With r2SCAN+U, we obtain for CoTeO3 [R-3, no. 148] a maximum magnetic moment on an individual atom of 2.61 μ_B, a magnetic polarization J of 0.00 T and an energy of the lowest non-ferromagnetic order relative to the ferromagnetic state of -5 meV per magnetic atom.
Calculations on CoIBr [Cc, no. 9] with r2SCAN+U+rVV10 yield a maximum magnetic moment on an individual atom of 2.56 μ_B, a magnetic polarization J of 0.00 T and an energy of the lowest non-ferromagnetic order relative to the ferromagnetic state of -29 meV per magnetic atom.
With r2SCAN meta-GGA, we obtain for Mn3Fe2O8 [C2/m, no. 12] a maximum magnetic moment on an individual atom of 3.42 μ_B, a magnetic polarization J of 0.00 T and an energy of the lowest non-ferromagnetic order relative to the ferromagnetic state of -241 meV per magnetic atom.
Calculations on Sr2FeF6 [Cmce, no. 64] with DFT (PBE) yield a maximum magnetic moment on an individual atom of 3.35 μ_B, a magnetic polarization J of 0.33 T and an energy of the lowest non-ferromagnetic order relative to the ferromagnetic state of 0.0 meV per magnetic atom.
Calculations on Na2TcCl6 [R-3] with r2SCAN+rVV10 yield a maximum magnetic moment on an individual atom of 2.08 μ_B, a magnetic polarization J of 0.00 T and an energy of the lowest non-ferromagnetic order relative to the ferromagnetic state of -5.5 meV per magnetic atom.
Calculations on Li2MnI4 [Cmmm, no. 65] with r2SCAN+rVV10 yield a maximum magnetic moment on an individual atom of 4.55 μ_B, a magnetic polarization J of 0.00 T and an energy of the lowest non-ferromagnetic order relative to the ferromagnetic state of -3 meV per magnetic atom.
With r2SCAN+U, we obtain for SrV4O10 [C2/m, no. 12] a maximum magnetic moment on an individual atom of 0.67 μ_B, a magnetic polarization J of 0.00 T and an energy of the lowest non-ferromagnetic order relative to the ferromagnetic state of -4 meV per magnetic atom.
Calculations on Ti3As2Se [P63/mmc, no. 194] with r2SCAN meta-GGA yield a maximum magnetic moment on an individual atom of 0.53 μ_B, a magnetic polarization J of 0.00 T, an abs(P(EF)) of 0.0 % and an energy of the lowest non-ferromagnetic order relative to the ferromagnetic state of -9 meV per magnetic atom.